Calculated properties

Fe2Pr2O3S2 in I4/mmm / r2SCAN shifted to the HSE06 gap / refractive index at 589 nm (across c) 2.44 / refractive index at 589 nm (along c) 2.21
Co3BaO6 in C2/m / r2SCAN+U shifted to the HSE06 gap / refractive index at 589 nm (perpendicular to the ab plane) 2.22 / refractive index at 589 nm (along b) 2.57 / refractive index at 589 nm (along a) 2.60
WTl2KCl8 in P2/m / r2SCAN+U+rVV10 shifted to the HSE06 gap / refractive index at 589 nm (along c) 1.39 / refractive index at 589 nm (along b) 1.78 / refractive index at 589 nm (perpendicular to the bc plane) 2.07
ErTlP2Se6 in P21 / r2SCAN+rVV10 shifted to the HSE06 gap / refractive index at 589 nm (at 15° from a) 3.04 / refractive index at 589 nm (along b) 3.05 / refractive index at 589 nm (at 16° from c) 3.14
CdMgTe2 in R3m / r2SCAN shifted to the HSE06 gap+SOC / refractive index at 589 nm (across c) 2.78 / refractive index at 589 nm (along c) 2.73
C9H16O5Si2 in C2/c / r2SCAN+rVV10 shifted to the HSE06 gap / refractive index at 589 nm (at 22° from a) 1.58 / refractive index at 589 nm (at 36° from c) 1.61 / refractive index at 589 nm (along b) 1.63
KCsSiSeS2 in C2/m / r2SCAN+rVV10 shifted to the HSE06 gap / refractive index at 589 nm (along b) 1.92 / refractive index at 589 nm (nearly perpendicular to the bc plane) 2.03 / refractive index at 589 nm (at 5° from c) 2.08
C6H14N4O6Zn in P-1 / r2SCAN+rVV10 shifted to the HSE06 gap / refractive index at 589 nm (at 46° from c) 1.54 / refractive index at 589 nm (at 34° from a) 1.58 / refractive index at 589 nm (at 43° from b) 1.69
Ta2CaO6 in P42/mnm / r2SCAN shifted to the HSE06 gap / refractive index at 589 nm (across c) 2.14 / refractive index at 589 nm (along c) 2.16
Ti2MnLi3S6 in C2/m / r2SCAN shifted to the HSE06 gap / refractive index at 589 nm (along b) 1.75 / refractive index at 589 nm (perpendicular to the ab plane) 2.83 / refractive index at 589 nm (along a) 3.39
Pa2NaK3Te6 in C2/m / r2SCAN+rVV10 shifted to the HSE06 gap / refractive index at 589 nm (perpendicular to the ab plane) 2.29 / refractive index at 589 nm (along b) 2.44 / refractive index at 589 nm (along a) 2.45
CaB2O4-I / r2SCAN shifted to the HSE06 gap / refractive index at 589 nm (along a) 1.69 / refractive index at 589 nm (along b) 1.65 / refractive index at 589 nm (along c) 1.59
MnHgPoO6 in P312 / r2SCAN shifted to the HSE06 gap / refractive index at 589 nm (across c) 2.97 / refractive index at 589 nm (along c) 2.68
GdLa5N6 in P1 / r2SCAN shifted to the HSE06 gap / refractive index at 589 nm (at 57° from c) 3.23 / refractive index at 589 nm (at 36° from c) 3.56 / refractive index at 589 nm (at 27° from a) 3.54
Mn3MgCuO8 in Cm / r2SCAN+U shifted to the HSE06 gap / refractive index at 589 nm (at 8° from a) 2.32 / refractive index at 589 nm (nearly perpendicular to the ab plane) 2.35 / refractive index at 589 nm (along b) 2.40
orthorhombic MnYO3 in Pnma / r2SCAN+U shifted to the HSE06 gap / refractive index at 589 nm (along a) 2.38 / refractive index at 589 nm (along b) 2.27 / refractive index at 589 nm (along c) 2.49; vs experimental value: MnYO3 (hexagonal, P63cm): refractive index 4 (far infrared, 15 to 50 cm-1, far-infrared transmission)